DFT results

| compound | system | theory | remark | ΔE_pass (molecular H2 reference, E_F at Si midgap, negative if exothermic) [eV] |
|---|---|---|---|---|
| near-interface Si DB (three Si back bonds) with extra H in SiO2/Si(001) | 0.8 Å into the Si from interface 2 | hybrid DFT (HSE06) | one site in one model; a lower structure may be missing; this method missed its lab check | -1.15 |